Calculated properties

Compound & System & Method & Bond length averaged over the stretching bonds [Å] & Cartesian interatomic force constant along the bond [eV/Å²] & Relative contribution of the named vibration to the band [%] \\
\hline
α-cristobalite SiO2(101) surface with 4.9 single silanol groups per nm² & band of the Hf-N stretch of N bonded to two C and Hf (mixed with the rock of CH3 bonded to N; symmetric N-C stretch of CH3 bonded to N; the higher in wavenumber of 2 such; one mode per cell) at the reacting site before the step O-Hf(C5H5)(NMe2)2* → O-HfH(C5H5)(NMe2)* + MeN=CH2 (earlier: HfCp(NMe2)3 binds at O-H and loses NMe2 as HNMe2), 1.6 nm² cell & r²SCAN+rVV10 & 2.011 & 19.5 & 42 \\